Computed values

We ran ωB97X-D3(BJ) on the reactant complex of the gas-phase reaction Hf(CH3O)3Cp + SiH3NHSiH3 → Hf(N(SiH3)2)(CH3O)3 + CpH (singlet; second reactant: a molecular model of an imide bridge; surface modeled: silicon nitride) and found that its entropy relative to the separated reactants at 298 K and 1 bar is -236.3 J/(mol K), its bond length d_O–Si of the additional bond between the two reacting species is 2.00 angstrom, its bond order (Mayer) of the additional O···Si bonding interaction between the reactants is 0.45 and its Hirshfeld group charge Q of the atoms originating from the first reactant is 0.10 e.

When the reaction Ru(Me-amd)2(CO)2* → Ru(Me-amd)2(CO)* + CO* on Ru(0001) precovered with 12.6 Si per nm² (1.59 nm² cell, Me-amd: N,N'-dimethylacetamidinate) is calculated with rev-vdW-DF2 (remark: this method missed its lab check on clean surfaces' barriers; the surface itself rearranges; an adsorbed state may be short-lived; the layer has a lower arrangement that the search missed; the layer rearranges into a lower form than its reference; the search may have missed a lower arrangement of the layer; DFT didn't follow the whole path), the activation barrier relative to the adsorbed reactant is 0.47 eV.

We ran HSE06-D3(BJ)//r2SCAN+rVV10 with a ωB97M-V cluster correction on the reaction Si2H6(g) → SiH3* + SiH3* (dissociative adsorption) at the two atoms of the upper terrace's last dimer (bare Si and bare Si) on otherwise H-saturated Si(001)(2×1) containing rebonded SB steps (4.73 nm² cell) (remark: r2SCAN+rVV10 missed its lab check on barriers) and found that its activation energy from the adsorbed state is 0.68 eV, its ETS − E(separated reactants) is 0.22 eV, its reverse barrier height Eb,rev is 2.90 eV and its overall kinetic barrier (largest cumulative energy climb between any state and a later one) is 0.68 eV.

When a single gas-phase pair of neutral Ar and W atoms (lowest electronic state found, relative to the separate atoms) is calculated with scalar-relativistic CCSD(T) (remark: not checked against measurements; lacks spin-orbit coupling, which matters here), the energy relative to the separated atoms at R = 1 Å is 142.7 eV, the energy relative to the separated atoms at R = 1.1 Å is 93.09 eV, the energy relative to the separated atoms at R = 1.2 Å is 62.09 eV, the energy relative to the separated atoms at R = 1.3 Å is 41.95 eV, the energy relative to the separated atoms at R = 1.4 Å is 28.21 eV and the energy relative to the separated atoms at R = 1.5 Å is 18.95 eV.

When [Mn(H2O)6]²⁺ + C5H7O2⁻ = [Mn(C5H7O2)(H2O)4]⁺ + 2 H2O (aqueous) (ligand, in any protonation state: acetylacetonate) is calculated with r2SCAN-D4/SMD//B3LYP-D4 with 12 explicit outer waters (remark: the same calculation in ωB97M-V/SMD missed its lab check; the method's mean absolute error on like measurements is 1.9 log units), the log10 of the association constant at 25 °C is 8.2.

We ran HSE06 on interstitial-type O defect near the boundary of non-crystalline SiO2 on non-crystalline InGaZnO4 (3.2 Å into the amorphous InGaZnO4 from interface 2, bonded to 2 In + 1 O at charge +1, bonded to 3 In + 1 Zn at charge -2) (remark: one site in one model; this method missed its lab check) and found that its a_iso (17O, atom with the most spin, q = +1) is -54.1 MHz.

We ran ωB97M-V//ωB97X-D3(BJ) on TaF3(NH2)⁺ formation from gaseous TaF4(NH2)⁺ by neutral loss of F (remark: not checked against measurements) and found that its fragmentation energy at 0 K is 3.00 eV.

We ran PBEsol on HSE06 geometries on the model's only Zr atom bonded to five O in the amorphous ZrO2 in a stack of a-ZrO2/a-SiO2 stack (remark: atoms' shifts narrowly missed their lab check; one small model of the interface) and found that its initial-state ΔEB(Zr 3d) relative to the mean EB inside amorphous ZrO2 is 0.00 eV.

We ran r2SCAN+rVV10 on the reaction MoCl5 → MoCl4* + Cl* at a full inhibitor layer of methanethiol (bound by MeSH → CH3S* + ½ H2; 7.8 per nm²) on clean (110) surface of molybdenum (1.54 nm² cell) (remark: an unconfirmed saddle) and found that its QTAIM charge of the reacting Cl atom at the transition state is -0.66 e.

We ran B2GP-PLYP-D3(BJ)//ωB97X-D3(BJ) on electron-impact ion-pair formation from gas-phase AsH2(CF3) giving rearranged AsH(CF3)⁺ and H⁻ (remark: not checked against measurements) and found that its thermodynamic threshold (T = 0 K) is 11.32 eV.

When a 5-layer stack of MoS2 in AbA BcB CbC AcA CaC stacking (sites lettered from the bottom, anions in capitals) is calculated with r2SCAN+rVV10 (remark: not checked against measurements), the interlayer E_bind (per interface) is 22.24 meV/Å^2, the electrostatic potential jump from the vacuum below to the vacuum above is 0.9 mV and the perpendicular 2D polarization P⊥ (positive from bottom to top) is 0.008 pC/m.

When [In(H2O)6]³⁺(aq) + C6H4O2²⁻(aq) ⇌ [In(C6H4O2)(H2O)4]⁺(aq) + 2 H2O (ligand, in any protonation state: catecholate) is calculated with ωB97M-V/SMD//B3LYP-D4 with 12 explicit outer waters plus a DLPNO-CCSD(T) correction found without them (remark: the same calculation in ωB97M-V/SMD missed its lab check; the method's mean absolute error on like measurements is 2.3 log units), the log10 of the association constant at 25 °C is 22.3.

When the aqueous cleavage of the Si-C bond of Si(OH)3-C2H5 (a cluster model of a low-k film, as made or after a plasma) by OH⁻ (3 further explicit waters, etchant at 1 mol/L, associative path) is calculated with LC-ωPBE-D3(BJ)/SMD//B3LYP-D4 (remark: this method missed its lab check), the Δ‡G at 25 °C (greatest increase from the reactants or any preceding local minimum) is 148.3 kJ/mol and the common logarithm of the transition-state theory (TST) rate per bond per second in 1 molar etchant at 25 °C is -13.2.

When the surface step Rh(CH2CHCH2)(CO)2* + H* → Rh(CO)2* + CH3CHCH2* on the (111) face of rhodium is calculated with rev-vdW-DF2 (remark: DFT didn't follow the whole path), the stretched Rh-C bond length in the TS geometry (bond breaking) is 2.23 angstrom, the C-H bond length in the transition state (forming bond) is 1.58 angstrom, the abs(ν_imag) at the TS, rigid slab is 820 cm-1, the net charge on the adsorbate at the saddle point (Bader partitioning) is -0.35 e and the ZPE difference between transition state and initial state is -0.09 eV.

We ran r²SCAN on interstitial H complexed with a C-for-Si substitution in beta-Si3N4 [P6_3/m, no. 176] (charge -3, C1 symmetry, atom: the defect's C, with 1 H, 2 N and 1 Si as neighbours) (remark: further local modes may be missing) and found that its largest eigenvalue of the on-site force-constant matrix (all other atoms held fixed) is 54.9 eV/Å², its second-largest eigenvalue of the single-atom Hessian (all other atoms frozen) is 30.2 eV/Å² and its smallest eigenvalue of the on-site force-constant matrix with all other atoms held fixed is 21.9 eV/Å².

When a surface O atom (bonded to H and 2 Al; donating an H bond to O; 2.5 Å below the adsorbate-free surface's top heavy atom) beside intact adsorbed BF3 on amorphous Al2O3 with 7.2 OH groups/nm² (coverage 0.90 per nm²) is calculated with r2SCAN+rVV10 (remark: one small patch, and a learned potential made the glass; the surface is metastable, as it has a lower form; a bond of the surface opens), the oxygen–hydrogen bond length is 1.01 angstrom, the minimum O–Al bond length is 1.79 angstrom, the longest O–Al bond length is 1.80 angstrom and the H-to-acceptor separation in the H bond donated to oxygen is 1.67 angstrom.

When a Ge-for-N substitution in AlN (charge +2, spin 3/2, about C3v symmetry, nucleus: N with 4 Al at 1.84 to 1.90 Å, 3.37 Å from the atom with the most spin, mean of 3 alike) is calculated with DD-PBE0 on HSE06 geometries, the isotropic ¹⁴N hfcc is 2.43 MHz, the ¹⁴N anisotropic hyperfine constant b (A∥ = a + 2b) is 0.91 MHz, the CQ(¹⁴N) is 0.21 MHz and the net unpaired spin inside the atomic Voronoi polyhedron is 0.049 electrons.

We ran r2SCAN ΔSCF on r2SCAN+rVV10 geometries on a surface O atom (bonded to H and Si, and to In of the adsorbate; donating an H bond to O; 0.3 Å below the adsorbate-free surface's top heavy atom) beside intact adsorbed InCl3 on amorphous SiO2 with 4.1 OH groups/nm² (coverage 0.69 per nm²) (remark: its lab check passed, but had no case like this; one small patch, and a learned potential made the glass; the surface is metastable, as it has a lower form) and found that its binding energy Eb of the oxygen 1s level with respect to the vacuum level of the surface without adsorbates (calibrated to one measured line) is 539.05 eV, its ΔBE(O 1s) vs. the substrate peak is 0.85 eV, its O 1s XPS shift due to initial-state effects, measured from the substrate's own peak is 0.85 eV and its final-state component of the O 1s CLS (referenced to the substrate line) is 0.00 eV.

When the reaction OH* + BuSH → SBu* + H2O (BuSH = butanethiol) on amorphous InGaZnO4 with 6.9 OH/nm² (1.16 nm² cell, gas at 10 Pa) is calculated with transition-state theory on optB88-vdW//r2SCAN+rVV10 (remark: r2SCAN+rVV10 missed its lab check on sticking probabilities; one patch of a glass that a learned potential made; the slab has a lower form), the base-10 logarithm of the per-site net rate in s⁻¹ at 150 °C, assuming no competing reactions is 4.4, the base-10 logarithm of the per-site net rate in s⁻¹ at 250 °C, assuming no competing reactions is 4.2, the base-10 logarithm of the per-site net rate in s⁻¹ at 350 °C, assuming no competing reactions is 3.7 and the base-10 logarithm of the per-site net rate in s⁻¹ at 450 °C, assuming no competing reactions is 3.1.

We ran PBE0-D3(BJ)//ωB97X-D3(BJ) on TaClBr2 → TaBr2 + Cl (gas phase) (remark: not checked against measurements; a ground state's spin is unsure) and found that its bond dissociation energy (BDE) at 0 K is 4.73 eV.

We ran r2SCAN ΔSCF on HSE06 geometries on an N atom (bonded to 1 Al at 1.91 Å and 3 Ga at 1.95 Å; 5.1 Å from the defect's centre; 4.2 Å into the Al0.25Ga0.75N from the interface at the N face (000-1) of GaN) at an N vacancy (charge +1; 0.9 Å into the GaN from the interface at the N face (000-1) of GaN) in a stack of pseudomorphic Al0.25Ga0.75N on GaN(0001) (remark: atoms' shifts narrowly missed their lab check; one small model of the interface; the alloy is an ordered stand-in) and found that its N 1s core-level shift relative to the same atom in the defect-free structure is 0.36 eV.

When a Hf atom (bonded to 4 N, and to N of the surface) of intact adsorbed Hf(NMe2)4 on bare TiN(100) (coverage 0.86 per nm²) is calculated with r2SCAN ΔSCF on r2SCAN+rVV10 geometries (remark: not checked against measurements; less sure for a transition metal in a compound), the core-level Hf 4f7/2 binding-energy shift (relative to Hf bonded to 4 N in gaseous Hf(NMe2)4, after adding the adsorbate-free surface's work function) is -1.53 eV, the initial-state part of the Hf 4f7/2 shift (relative to Hf bonded to 4 N in gaseous Hf(NMe2)4, after adding the adsorbate-free surface's work function) is 1.05 eV and the final-state (screening) part of the Hf 4f7/2 shift (relative to Hf bonded to 4 N in gaseous Hf(NMe2)4, after adding the adsorbate-free surface's work function) is -2.58 eV.

We ran r2SCAN+rVV10 on O-deficient, La-doped monoclinic ZrO2 (P21/c), 6.25% of cation sites holding La and 1.56% of O sites empty for charge neutrality (clamped to the polar phase's (111) plane at 0% biaxial strain, in its own lowest orientation, one quasi-random Zr30La2O63 cell) (remark: the monoclinic phase is strongly distorted) and found that its crystal density is 6.193 g/cm^3 and its effective frequency of the polar phonons is 323 cm-1.

When an O atom (bonded to 3 In and 1 Ga at 1.91 to 2.62 Å) in In-Ga-Zn oxide (amorphous, 3:1:1 metal atomic ratio) (defect-free, quenched sample 1) is calculated with LAK on r2SCAN geometries (remark: such values missed their lab check; a learned potential made the glass), the ¹⁷O quadrupolar coupling constant C_Q is 3.60 MHz.